Calculations on a Zn atom (bonded to 4 O; 3.01 Å from the defect) at interstitial H (charge -1; as H on metal; nearest metals Zn at 1.6 Å, Ga at 1.9 Å, Zn at 2.7 Å, Zn at 3.0 Å and Zn at 3.6 Å) in InGaZnO₄ in the amorphous state with LAK on r²SCAN geometries (remark: such values missed their lab check; a learned potential made the glass; usually not the lowest form at this charge) yield a quadrupole coupling C_Q of ⁶⁷Zn of 19.5 MHz.
Calculations on a Zn atom (bonded to 4 O; 2.41 Å from the defect) at interstitial H (charge +1; as a hydroxyl; nearest metals Zn at 2.3 Å, Zn at 2.4 Å, Zn at 2.5 Å, Zn at 2.6 Å and Zn at 2.7 Å) in amorphous InZnO_x (In/Zn = 1/3) with HSE06 on r²SCAN geometries (remark: such values missed their lab check; a learned potential made the glass) yield a quadrupole coupling C_Q of ⁶⁷Zn of 22.7 MHz.